crystal; symmetry; method; remark; magnetic moment [μB/atom]
tetragonal Pb2FeNbO6; P4/mmm, #123; GGA-PBEsol; not the ground state; 0.42